Computed values

Crystal	Symmetry	System	Functional	Remark	Result
(001)-oriented O6Pt2Sr3 surface	C2/c	Sr termination above O, from the bulk band edges	r²SCAN	-	conduction band minimum below the vacuum level 1.58 eV
(100)-oriented Au5GaMg surface	P4/mmm	MgAu2 termination above Au3Ga and, on the other side, Au3Ga termination above MgAu2	r²SCAN	-	mean surface energy γ 0.96 J m⁻²; half the trace of the mean surface stress tensor (tensile positive) 1.6 N/m
Sc0.25Mg0.75Ni2Sn	Fm-3m	random alloy	r²SCAN	-	average scandium–nickel nearest-neighbour (NN) separation 2.66 Å; average magnesium–nickel nearest-neighbour (NN) separation 2.66 Å
Ca3S2Se	P-3m1	N_Se center, in the growth that favours it most	r2SCAN with HSE06 band edges	-	formation energy E_f of the defect with charge +1 for a Fermi level at the top of the valence band 1.40 eV; formation energy E_f of the defect with charge 0 for a Fermi level at the top of the valence band 1.81 eV; formation energy E_f of the defect with charge -1 for a Fermi level at the top of the valence band 2.97 eV
Li4O5W	P-1	H_i center	DD-RSH-CAM	further charges may be stable	(1+/0) defect level above the top of the valence band 4.92 eV; (1+/0) defect level below the bottom of the conduction band 1.72 eV; (0/1-) defect level above the top of the valence band 6.62 eV; (0/1-) defect level below the bottom of the conduction band 0.02 eV
(10-1)-oriented P2Rb3S8Sm surface	P2_1	Rb termination above S	r2SCAN+rVV10	-	surface energy γ 0.22 J m⁻²
kyanite (Al2O5Si)	-	(100) slab, O (out of AlO) termination above Al (out of AlO) and O, from the bulk band edges	r²SCAN	-	conduction band minimum below the vacuum level 1.81 eV
(210)-oriented F3NSr3 surface	Pm-3m	a half layer of SrF2 termination above Sr2NF, from the bulk band edges	HSE	-	ionization potential 2.79 eV